r2SCAN+rVV10 shifted to the HSE06 gap predicts that monoclinic C12H28Cd3N30O2 (C2) has a direct absorption edge (α = 1 μm⁻¹) of 4.52 eV, a calculated optical absorption onset relative to E_g of 0.29 eV, a direct absorption edge (α = 10 μm⁻¹) of 5.78 eV, an α_dir(589 nm) of 0.00 per μm and a theoretical maximum power conversion efficiency of a 0.5 μm thick solar cell from direct absorption of 0.0 %.
r2SCAN predicts that tetragonal NdOsSi3 (I4mm) has a reflectivity for light of wavelength 450 nm of 56 %, a reflectivity for light of wavelength 550 nm of 54 %, a reflectivity for light of wavelength 633 nm of 52 % and a reflectivity for light of wavelength 650 nm of 54 %.
r2SCAN predicts that trigonal Pu2O2(CN2) (P-3m1) has a N-site V_zz of 1.49 ×10²¹ V/m², an EFG asymmetry parameter η at the N site of 0.04, a magnitude of the N quadrupole coupling constant of 0.739 MHz and a max. NQR freq. (N) of 0.562 MHz.
r2SCAN predicts that orthorhombic Co2Pt7 (Fmmm) has a magnetization of 0.58 T and a spin polarization P at the Fermi energy of -28 %.
r2SCAN gives tetragonal EuPt2As2 (P4/nmm) a density of electronic states at ε_F of 0.73 per eV per atom.
r2SCAN gives triclinic RbRu2(P2O7)2 (P-1) a largest magnetic moment from the spin density integrated over an atomic sphere of 1.03 μB.
r2SCAN gives monoclinic CaY3Pt4 (Pm) a formation energy of -1.26 eV/atom.
r2SCAN+rVV10 gives trigonal SrCaN (P3m1) a K_0 of 32 GPa.